First-principles data

Task: estimate the PBE+D3(BJ) result for PtTe in R-3m.
Answer: heat of formation -0.32 eV atom⁻¹

Q: What does r2SCAN+rVV10 give for hexagonal Mg2Zr3O8 in No. 186 (remark: doubtful: it includes the strain energy of another functional's geometry)?
A: The heat of formation is -3.46 eV atom⁻¹.

Task: estimate the AM05 result for tetragonal Ga3As2Sb in No. 119.
Answer: heat of formation -0.24 eV atom⁻¹

Task: estimate the PBE result for HfNbV2O8 in P2.
Answer: heat of formation -2.66 eV atom⁻¹

Q: What does PBEsol give for tetragonal MgAl2ZrO6 in No. 123?
A: The heat of formation is -2.77 eV atom⁻¹.

Task: estimate the r2SCAN result for zinc-blende HgTe.
Answer: heat of formation -0.19 eV atom⁻¹
In experiments on it, the formation enthalpy is -32.2 kJ/mol (cubic, 298 K).

Task: estimate the RPBE result for Ta2W2S5Se3 in Cm (remark: doubtful: it includes the strain energy of another functional's geometry).
Answer: heat of formation -0.69 eV atom⁻¹

Task: estimate the PBEsol result for orthorhombic Ni5CuAl6 in No. 65.
Answer: heat of formation -0.61 eV atom⁻¹

Q: What does LDA give for hexagonal AlB2Sb3 in No. 187 (remark: doubtful: it includes the strain energy of another functional's geometry)?
A: The heat of formation is 0.57 eV atom⁻¹.

Q: What does PBEsol give for rhombohedral TiSi3C4 in No. 160?
A: The heat of formation is -0.17 eV atom⁻¹.

Q: What does PBE give for TaSiC2 in P63mc?
A: The heat of formation is 0.09 eV atom⁻¹.

Task: estimate the PET-MAD-S 1.6+D3(BJ) (machine-learned potential) result for hexagonal K5AuPAs in No. 186.
Answer: heat of formation -0.56 eV atom⁻¹

Task: estimate the PBE result for tetragonal Co2Rh in No. 140 (remark: doubtful: it includes the strain energy of another functional's geometry).
Answer: heat of formation 0.42 eV atom⁻¹

Task: estimate the MACE-MPA-0 (machine-learned potential) result for hexagonal ordered Si1.5Ge0.5C in No. 186 (remark: doubtful: it includes the strain energy of another functional's geometry).
Answer: heat of formation 0.11 eV atom⁻¹

Task: estimate the PET-OMat-S (machine-learned potential) result for hexagonal BaMnS3 in No. 194.
Answer: heat of formation -1.20 eV atom⁻¹

Task: estimate the SCAN result for cubic AgSe3 in No. 229 (remark: doubtful: it includes the strain energy of another functional's geometry).
Answer: heat of formation 0.05 eV atom⁻¹